Calculated properties

According to r2SCAN meta-GGA, CuTaSi (Imma, #74) has an imaginary dielectric function ε2 (interband only) at 3 eV of 16 and an imaginary dielectric function ε2 (interband only) at 5 eV of 10.